{"compound": "Li2CaMo2N4", "space_group": "R-3m", "method": "r2SCAN", "weighted surface energy of the Wulff shape [J/m²]": 0.52, "proportion of the equilibrium particle surface occupied by the dominant facet type [%]": 82, "degree of flatness of the equilibrium particle shape": 9.07, "crystal elongation from the Wulff construction": 1}